According to r2SCAN, HgCsBrCl₂ [No. 123] has a formation energy of -1.3 eV per atom.

At the r2SCAN level, ZnAuPd₆ [No. 225] shows a formation energy of -0.2 eV per atom.

At the r2SCAN level, the (0001) surface plane of NiCsAsO₄ [No. 148] shows an ionization energy of 3.2 eV.

At the r²SCAN+rVV10 level, ZnCu₂SiSe₃S [No. 8] shows a bulk modulus B0 of 79 GPa.

At the r2SCAN level, the (110) surface of In4AsP3 [P-43m] shows a surface energy of 0.7 J/m^2.

According to r2SCAN, VIn₃O₆ [No. 148] (remark: the magnetic order is undecided) has a maximum local moment m_max of 1.53 μ_B, a μ_0M_s of 0.00 T and an energy change from FM to the most stable non-FM ordering of 0.0 meV per magnetic atom.

According to r²SCAN+rVV10, CdAs2 [P-3m1] has a bulk modulus B0 of 57 GPa.

At the r²SCAN+rVV10 level, Cd₂SrCl₆ [No. 162] shows a bulk modulus B0 of 37 GPa.

At the r²SCAN+rVV10 level, TiTe3 [P21/m] shows a theoretical density of 6.56 g/cm³, an E_compound − E_competing phases of 40 meV per atom, a cohesive energy of 3.69 eV per atom and a total DOS at the Fermi energy of 0.34 per eV per atom.

At the r²SCAN+rVV10 level, Sn₁₅Cd₁₆CuAs₂₄P₈ [No. 1] shows a formation energy of -0.1 eV per atom.

At the r²SCAN0 level, RuY₈Si₇O₂₈ [No. 8] shows a theoretical density of 4.21 g/cm³ and an E_compound − E_competing phases of 55 meV per atom.

At the r2SCAN level, LiGe₂N₃ [No. 36] shows a smallest principal value of the conduction-band effective mass tensor of 0.27 mₑ, an effective electron mass mn* in the direction of largest mass of 0.36 mₑ, a CB to CB+1 separation ΔE at the CBM k-point of 1.97 eV, a smallest splitting between the lowest and next conduction bands near the conduction band minimum of 1.86 eV, a splitting between the spin-up and spin-down conduction band minima of 0.00 eV and a smallest principal effective mass of holes of 1.16 mₑ.

At the r²SCAN+rVV10 level, La₂CaB₂N₄ [No. 71] shows a formation energy of -1.4 eV per atom.

According to r²SCAN+rVV10, ZrTl₂S₃ [No. 11] has a net magnetic moment μ of 0.0 μ_B/atom.

According to r²SCANh, Ba8MgZn15O24 [Fmm2] has a V/N of 13 A^3/atom.

According to r2SCAN, the (001) surface of CaIn2S4 [Imma] has an ionization energy of 6.7 eV.